Simulation summary

With rigid-ion Morse (force field), we obtain for TiSiO4 (I-4) a lowest optical phonon at the zone centre (negative if imaginary) of 79.63 cm⁻¹.

With rev-vdW-DF2, we obtain for an ultrathin sheet of PbS (using the SnS cell parameters) an ionization energy of 4.3 eV.

Calculations on orthorhombic HfTa2Nb2C5 (No. 44) ((001) in-plane biaxial strain of +1%) with DFT (PBE) yield a lattice constant a of 3.225 Å, a lattice constant b of 4.545 Å, a lattice constant c of 15.87 Å, a density of 11.23 g/cm³, a mean distance to the nearest neighbour of 2.250 Å and a shortest distance from Hf to its first shell of neighbours of 2.273 Å.

Calculations on rutile SnO2 (P42/mnm) (+1.6% uniaxial strain along [001], other dimensions held) with PBE+D3(BJ) yield an energy relative to the unstrained cell of 3.453 meV/atom and a uniaxial stress, positive in tension of 5.845 GPa.